Within CCSD(T)//ωB97X-D3(BJ), the gas-phase DEA reaction GaF(OH)2 + e⁻ → Ga(OH)2 + F⁻ (remark: not checked against measurements) is found to have an Eth (thermochemical, 0 K) of 2.11 eV.